Computed values

VPtGa [I4mm] by PET-OMat-S (machine-learned potential) => C44 71.50 GPa, Poisson's ratio (Voigt–Reuss–Hill average) 0.340, vL (polycrystal) 4.645 km s⁻¹, transverse sound velocity vt of the polycrystalline aggregate 2.289 km s⁻¹, Debye temperature ΘD from the average sound velocity 313.5 K
ZrCu2Si2 [I4/mmm] by SevenNet-0 (machine-learned potential) => C44 42.79 GPa, Poisson's ratio (Voigt–Reuss–Hill average) 0.363, vL (polycrystal) 5.474 km s⁻¹, transverse sound velocity vt of the polycrystalline aggregate 2.539 km s⁻¹, Debye temperature ΘD from the average sound velocity 348.8 K
CdBe2HgTe4 [I-42m] by PET-MAD-S 1.6 (machine-learned potential) => C44 31.31 GPa, highest Γ-point phonon frequency of the simulation cell 439.2 1/cm, mixing energy relative to CdHg3Te4 and CdBe3Te4 in the I-42m structure 18.23 meV/atom, Poisson's ratio (Voigt–Reuss–Hill average) 0.286, vL (polycrystal) 3.599 km s⁻¹, transverse sound velocity vt of the polycrystalline aggregate 1.969 km s⁻¹
Mo5W4Zr [P4/mmm] by PET-MAD-S 1.6 (machine-learned potential) => C44 75.90 GPa, Poisson's ratio (Voigt–Reuss–Hill average) 0.302, vL (polycrystal) 4.871 km s⁻¹, transverse sound velocity vt of the polycrystalline aggregate 2.595 km s⁻¹, Debye temperature ΘD from the average sound velocity 339.3 K
AgAl2PtTi2 [P-6m2] by EAM (force field) => C44 12.86 GPa, Poisson's ratio (Voigt–Reuss–Hill average) 0.381, vL (polycrystal) 4.230 km s⁻¹, transverse sound velocity vt of the polycrystalline aggregate 1.857 km s⁻¹, Debye temperature ΘD from the average sound velocity 242.2 K
InPSeZn [R3m] by DFT-PBEsol => C44 25.05 GPa, Poisson's ratio (Voigt–Reuss–Hill average) 0.303, vL (polycrystal) 4.551 km s⁻¹, transverse sound velocity vt of the polycrystalline aggregate 2.421 km s⁻¹, Debye temperature ΘD from the average sound velocity 279.0 K
C4Nb2TiW [R3m] by PET-OMAD-S (machine-learned potential) => C44 180.7 GPa, Poisson's ratio (Voigt–Reuss–Hill average) 0.278, vL (polycrystal) 7.240 km s⁻¹, transverse sound velocity vt of the polycrystalline aggregate 4.015 km s⁻¹, Debye temperature ΘD from the average sound velocity 607.5 K
MnNiZn6 [P4/mmm] by PET-OMat-S (machine-learned potential) => C44 68.78 GPa, Poisson's ratio (Voigt–Reuss–Hill average) 0.196, vL (polycrystal) 3.805 km s⁻¹, transverse sound velocity vt of the polycrystalline aggregate 2.339 km s⁻¹, Debye temperature ΘD from the average sound velocity 324.4 K